Calculated properties

O vacancy with added NH near the interface of Al2SiO5 on GaN(0001), Ga-face (0001) GaN/a-Al<sub>2</sub>SiO<sub>5</sub> interface 1, 0.8 Å into the Al<sub>2</sub>SiO<sub>5</sub> by TASK (remark: one site in one model; the same calculation in HSE06 missed its lab check) => transition level above valence band of GaN (+2/0) 0.46 eV
near-interface V_Ga for SiO<sub>2</sub> on polar-face GaN, interface 1: Ga-polar GaN(0001) against SiO<sub>2</sub>, site 6.0 Å into GaN with 4 N neighbours by TASK (remark: one site in one model; one charge is only metastable; the defect moves or rebonds away from this site; not converged with the cell's size; an unsure charge correction; the same calculation in HSE06 missed its lab check) => transition level above valence band of GaN (+4/+3) -0.26 eV